{"formula": "KLaSn2O6", "sg": "P4/mmm", "xc": "vdW-DF-cx", "remark": "doubtful: it includes the strain energy of another functional's geometry", "ΔH_f [eV atom⁻¹]": -2.35}